Computed values

HSE06 run on tetragonal MgHg₄STe₄ (I4̄m2), (100) surface plane, film thickness 9.1 Å finished: surface formation energy = 0.15 J/m²
mBEEF run on trigonal MgCdSSe (P3m1), (112̄0) surface plane, film thickness 6.3 Å (remark: doubtful: it includes the strain energy of another functional's geometry) finished: surface formation energy = 0.45 J/m²
PBEsol run on Ti4FeNi (P4/mmm), (110) surface, 8.4 Å film finished: surface formation energy = 2.18 J/m²
PET-OMat-S (machine-learned potential) run on YScTe (P4/nmm), (100) surface, 6.3 Å film finished: surface formation energy = 0.81 J/m²
rVV10 run on hexagonal InSn (P6̄m2), (112̄0) surface plane, film thickness 4.9 Å (remark: doubtful: it includes the strain energy of another functional's geometry) finished: surface formation energy = 0.44 J/m²
PBEsol run on rhombohedral Au₃In₃Sb (R3̄), (101̄1) surface plane, film thickness 13.2 Å finished: surface formation energy = 0.60 J/m²
PBEsol+D3(BJ) run on trigonal CsCaSbCl₆ (P312), (112̄0) surface plane, film thickness 3.5 Å (remark: doubtful: it includes the strain energy of another functional's geometry) finished: surface formation energy = 0.35 J/m²
r²SCAN run on hexagonal MnRhAs (P6₃mc), (112̄0) surface plane, film thickness 8.1 Å (remark: doubtful: it includes the strain energy of another functional's geometry) finished: surface formation energy = 1.17 J/m²